DFT results

| compound | case | theory | remark | avg. tail tilt vs. surface normal [deg] |
|---|---|---|---|---|
| bare rutile GeO2(110) | ordered monolayer of the phosphonic acid C6H7O3P (R-PO(OH)2 → RPO3H* + H*, R = phenyl, H* on a surface anion), 4.2 molecules per nm², 3 per cell | rev-vdW-DF2 | this kind of calculation missed its lab check; sensitive to the slab's thickness; such tilts were far too large; not every molecule is bonded to the surface; protons moved, so the layer isn't quite the equation's product | 21 |
| bare Pt(111) | ordered monolayer of the amine C6H7N (R-NH2 → RNH2*, R = phenyl), 5 molecules per nm², 2 per cell | rev-vdW-DF2 | this kind of calculation missed its lab check; such tilts were far too large; not every molecule is bonded to the surface | 42.5 |
| clean wurtzite ZnO(10-10) | ordered monolayer of the thiol C7H8S (R-SH → RS* + H*, R = benzyl, H* on a surface anion), 3.98 molecules per nm², 2 per cell | rev-vdW-DF2 | this kind of calculation missed its lab check; such tilts were far too large | 37.5 |
| unfunctionalized RuAl(110) | ordered monolayer of the alkyne C20H38 (R-C≡CH → RCC* + ½ H2, R = octadecyl), 5.32 molecules per nm², 2 per cell | rev-vdW-DF2 | this kind of calculation missed its lab check; r2SCAN+rVV10's magnetism here may be an artefact; such tilts were far too large | 24.5 |
| bare hexagonal La2O3(0001) | ordered monolayer of the phosphonic acid C10H6F17O3P (R-PO(OH)2 → RPO3H* + H*, R = 1H,1H,2H,2H-perfluorodecyl, H* on a surface anion), 2.99 molecules per nm², 2 per cell | rev-vdW-DF2 | this kind of calculation missed its lab check; such tilts were far too large; protons moved, so the layer isn't quite the equation's product; includes a rearrangement of the surface | 41.5 |